First-principles data

r²SCAN run on interstitial carbon in the Σ5 (310)[001] symmetrical tilt boundary of L1_2-ordered Al3Sc, 1.89 at/nm² of solute finished: minimum C–Al separation = 2.04 Å, minimum C–Sc separation = 2.20 Å, change in grain boundary normal expansion with respect to the clean boundary = 0.01 Å